Simulation summary

compound  space group  method  result
tetragonal MoSn2O6  P4_2/mnm  HSE06  net magnetization 0.00 Bohr magnetons per atom
orthorhombic BeCdSe2(320) surface  Pna2_1  r2SCAN+rVV10  E_surf 0.51 J/m²
triclinic WFeO4  P-1  r2SCAN+U  net magnetization 0.00 Bohr magnetons per atom
tetragonal TiCu6O8  I422  r2SCAN+U  net magnetization 0.00 Bohr magnetons per atom